- Ti3TaIn2 (space group P4/mmm), at 2.5 GPa: HSE06 hybrid DFT (remark: without LO-TO splitting) top zone-centre optical mode 262 cm⁻¹
- TiSiP2 (space group Pm): DFT (PBEsol) (remark: without LO-TO splitting) top zone-centre optical mode 506 cm⁻¹
- tetragonal CaMgS2 (space group #123): PET-MAD-S 1.6 (machine-learned potential) (remark: without LO-TO splitting) top zone-centre optical mode 325 cm⁻¹
- K3Zn2F7 (space group I4/mmm): DFT (PBEsol) (remark: without LO-TO splitting) top zone-centre optical mode 426 cm⁻¹
- Sr2Mg2SiGe (space group Pmc21): MACE-MPA-0 (machine-learned potential) (remark: without LO-TO splitting) top zone-centre optical mode 247 cm⁻¹
- tetragonal Cs2AuBr (space group #123), with the lattice vectors of Cs2AuCl: HSE06 hybrid DFT (remark: without LO-TO splitting) top zone-centre optical mode 79 cm⁻¹
- monoclinic Na2CaHfTe4 (space group #10), ε_biax = -2.4% in the (001) plane: HSE06 hybrid DFT (remark: without LO-TO splitting) top zone-centre optical mode 220 cm⁻¹
- orthorhombic PbGe3O8 (space group #65): DFT (PBEsol) (remark: without LO-TO splitting) top zone-centre optical mode 775 cm⁻¹
- MgBi2Te4 (space group R-3m): rVV10 (remark: without LO-TO splitting) top zone-centre optical mode 190 cm⁻¹
- monoclinic Rb2AuCuSe2 (space group #12), with the lattice vectors of Rb2AuCuTe2: PET-OMAD-S (machine-learned potential) (remark: without LO-TO splitting) top zone-centre optical mode 297 cm⁻¹
- rhombohedral CaMgPH (space group #166): HSE06 hybrid DFT (remark: without LO-TO splitting) top zone-centre optical mode 1169 cm⁻¹
- cubic Zr8CN (space group #225): r2SCAN meta-GGA (remark: without LO-TO splitting) top zone-centre optical mode 510 cm⁻¹
- tetragonal VAu (space group #129): MACE-MPA-0 (machine-learned potential) (remark: without LO-TO splitting) top zone-centre optical mode 168 cm⁻¹
- rhombohedral Al4NAs2P (space group #160): DFT-LDA (remark: without LO-TO splitting) top zone-centre optical mode 680 cm⁻¹
- cubic MoCu3 (space group #225): DFT (PBEsol) (remark: without LO-TO splitting) top zone-centre optical mode 233 cm⁻¹
- BaScSiF (space group P4/nmm), -0.75% biaxial strain in the (100) plane: r2SCAN meta-GGA (remark: without LO-TO splitting) top zone-centre optical mode 320 cm⁻¹